Task: estimate the DFT (r2SCAN) result for the (10-11) surface of lanthanum fluoroselenide (LaSeF) (space group P63/mmc, No. 194).
Answer: surface energy 0.69 J/m2